PET-MAD-S 1.6 (machine-learned potential) run on Mn2FeCo in Amm2, +1% biaxial strain in the (001) plane, other dimensions held finished: energy relative to the unstrained cell = 3.806 meV/atom, mean in-plane stress, positive in tension = 5.867 GPa